Simulation summary

formula, space group, functional, result
HgBe3S3Te, R3m, PET-OMat-S (machine-learned potential), elastic stiffness constant C44 7.53 GPa; Voigt-Reuss-Hill Poisson ratio ν_VRH 0.327; polycrystalline longitudinal elastic wave velocity vl 3.817 km/s; transverse acoustic velocity vT in polycrystalline form 1.937 km/s; Debye temperature (elastic) 241.6 K
IrCoGe2Si2, R-3m, MACE-MPA-0 (machine-learned potential), elastic stiffness constant C44 39.64 GPa; Voigt-Reuss-Hill Poisson ratio ν_VRH 0.401; polycrystalline longitudinal elastic wave velocity vl 5.009 km/s; transverse acoustic velocity vT in polycrystalline form 2.035 km/s; Debye temperature (elastic) 276.5 K
RbTlZn2P2, P-3m1, PET-OMat-S (machine-learned potential), elastic stiffness constant C44 12.91 GPa; Voigt-Reuss-Hill Poisson ratio ν_VRH 0.262; polycrystalline longitudinal elastic wave velocity vl 3.501 km/s; transverse acoustic velocity vT in polycrystalline form 1.989 km/s; Debye temperature (elastic) 223.2 K
Pt2Ni3Si4, P3m1, PET-OMat-S (machine-learned potential), elastic stiffness constant C44 59.61 GPa; Voigt-Reuss-Hill Poisson ratio ν_VRH 0.436; polycrystalline longitudinal elastic wave velocity vl 4.450 km/s; transverse acoustic velocity vT in polycrystalline form 1.496 km/s; Debye temperature (elastic) 209.2 K
Hf2TiV2Se10, P-3m1, rVV10, elastic stiffness constant C44 13.56 GPa; Voigt-Reuss-Hill Poisson ratio ν_VRH 0.267
In3BiTe2, I4/mmm, MACE-MPA-0 (machine-learned potential), elastic stiffness constant C44 9.73 GPa; Voigt-Reuss-Hill Poisson ratio ν_VRH 0.326; polycrystalline longitudinal elastic wave velocity vl 2.831 km/s; transverse acoustic velocity vT in polycrystalline form 1.437 km/s; Debye temperature (elastic) 152.5 K
BaMgSn2O6, R3, MACE-MPA-0 (machine-learned potential), elastic stiffness constant C44 32.56 GPa; Voigt-Reuss-Hill Poisson ratio ν_VRH 0.302; polycrystalline longitudinal elastic wave velocity vl 5.452 km/s; transverse acoustic velocity vT in polycrystalline form 2.903 km/s; Debye temperature (elastic) 403.3 K
TaMn2Ga, P4/mmm, PET-OMat-S (machine-learned potential), elastic stiffness constant C44 122.0 GPa; Voigt-Reuss-Hill Poisson ratio ν_VRH 0.282; polycrystalline longitudinal elastic wave velocity vl 5.231 km/s; transverse acoustic velocity vT in polycrystalline form 2.882 km/s; Debye temperature (elastic) 400.5 K